Calculated properties

HSE06 ΔSCF on r2SCAN+rVV10 geometries gives a C atom (in CF2; bonded to 2 F, and to O and Si of the surface) of reacted CF2 (inserted into a surface Si-O bond) on F-terminated amorphous SiO$_{2}$ (4.1 F nm⁻²) (at a coverage of 0.69/nm²) (remark: its lab check passed, but had no case like this; one small patch, and a learned potential made the glass; the surface is metastable, as it has a lower form; other products may be lower) a binding energy E$_{b}$ of the carbon 1s level with respect to the vacuum level of the surface without adsorbates (calibrated to one measured line) of 296.91 eV. HSE06 ΔSCF on r2SCAN+rVV10 geometries predicts that a C atom (in C2H6N; bonded to 3 H and N; one of 2 alike) of the adsorbed product of the step SiH(NMe2)3 → SiH(NMe2)2* + NMe2* on bare m-HfO$_{2}$($\bar{1}$11) surface (at a coverage of 0.76/nm²) (remark: its lab check passed, but had no case like this; the product may have lower forms) has a binding energy E$_{b}$ of the carbon 1s level with respect to the vacuum level of the surface without adsorbates (calibrated to one measured line) of 290.04 eV.